Task: estimate the r²SCAN result for Cs₄Tl₄Te₄SeS (No. 2) (-0.75% biaxial strain in the (001) plane).
Answer: average volume per atom 43 A^3/atom

Q: What does PBEsol give for Sc₂InGa₂N₅ (No. 2)?
A: The average volume per atom is 11 A^3/atom.

Q: What does HSE06 give for Ca4Mg4Si3Ge (I4mm)?
A: The average volume per atom is 23 A^3/atom.

Q: What does PBEsol give for Ta₂Sn (No. 139)?
A: The average volume per atom is 19 A^3/atom.

Q: What does PBEsol give for Zr6WSb2 (P-62m)?
A: The average volume per atom is 21 A^3/atom.

Q: What does PET-MAD-S 1.6 (machine-learned potential) give for GaAl₃N₂As₂ (No. 8) (-1.5% biaxial strain in the (010) plane)?
A: The average volume per atom is 15 A^3/atom.

Q: What does SevenNet-0 (machine-learned potential) give for Ta₄VFe (No. 12)?
A: The average volume per atom is 16 A^3/atom.

Task: estimate the LDA result for TiP-type HfAs (P63/mmc) (+2% biaxial strain in the (0001) plane).
Answer: average volume per atom 19 A^3/atom